Simulation summary

Task: estimate the PBEsol result for Co6CuRuAl4 (I4mm) (remark: doubtful: the cell and its end members may not have kept one structure).
Answer: mixing enthalpy with respect to P4mm Co3CuAl2 and P4mm Co3RuAl2 17.45 meV/atom